First-principles data

With HSE06 + SOC, we obtain for mobile electrons in kesterite Ag<sub>2</sub>ZnGeSe<sub>4</sub> a maximum S²σ/τ at 900 K for abs(S) ≥ 100 μV/K of 6.7 ×10¹⁰ W/(m K² s).

With r2SCAN + SOC, we obtain for holes in the valence band of TlHg<sub>5</sub>Cl<sub>11</sub> [C2/m, no. 12] a thermoelectric power (TEP) at 900 K with doping of 1e+18 per cubic centimetre of 718 μV K⁻¹, a thermoelectric power (TEP) at 900 K with doping of 1e+19 per cubic centimetre of 520 μV K⁻¹, a thermoelectric power (TEP) at 900 K with doping of 1e+20 per cubic centimetre of 322 μV K⁻¹ and a thermoelectric power (TEP) at 900 K with doping of 1e+21 per cubic centimetre of 131 μV K⁻¹.

With r2SCAN+rVV10, we obtain for BaSrMgSbAs [Cmc2<sub>1</sub>, no. 36] a largest phonon frequency in the Brillouin zone of 261 1/cm, a highest LO phonon frequency at Γ of 261 1/cm, a mean phonon frequency of 126 1/cm, a T<sub>D</sub> derived from the average phonon frequency of 241 K, a largest gap in the vibrational density of states (VDOS) of 20 1/cm and a zero-point energy correction of 23.4 meV atom⁻¹.

Calculations on cubic Cs<sub>2</sub>NaLaBr<sub>6</sub> with r2SCAN+rVV10 yield a formation energy of -2.11 eV/atom.

Calculations on Nb<sub>3</sub>B<sub>2</sub> [P4/mbm, no. 127] with r²SCAN yield a plasma frequency of 4.7 eV, a ⟨v_F²⟩^(1/2) of 0.63 ×10⁶ m/s, an Allen–Dynes logarithmically averaged phonon energy of 32 meV, a ħω̄_2 of 38 meV, an electron-phonon coupling constant λ times mean square phonon energy of 310 meV² and a phonon energy at 50% of the integrated e-ph coupling strength λ of 29 meV.

Calculations on Co4SnSb12 [Im-3] with r²SCAN (remark: has imaginary modes) yield a lowest phonon frequency ω<sub>min</sub> (imaginary shown as negative) of -36 1/cm and a largest phonon frequency in the Brillouin zone of 252 1/cm.

Calculations on holes in C10H16O10Zn [P-1] with r2SCAN + SOC (remark: The holes are so heavy that they may hop rather than move in bands, which the calculation assumes) yield a thermoelectric power (TEP) at 600 K with doping of 1e+18 per cubic centimetre of 727 μV K⁻¹, a thermoelectric power (TEP) at 600 K with doping of 1e+19 per cubic centimetre of 528 μV K⁻¹, a thermoelectric power (TEP) at 600 K with doping of 1e+20 per cubic centimetre of 330 μV K⁻¹ and a thermoelectric power (TEP) at 600 K with doping of 1e+21 per cubic centimetre of 126 μV K⁻¹.

Calculations on ZrPN3 [C2/c] (at a temperature of 300 K) with r²SCAN yield a lattice thermal conductivity κ<sub>L</sub> in the a direction of 8.5 W m⁻¹ K⁻¹, a b-direction phonon thermal conductivity k<sub>ph</sub> of 6.7 W m⁻¹ K⁻¹ and a lattice thermal conductivity along the c axis of 9.9 W m⁻¹ K⁻¹.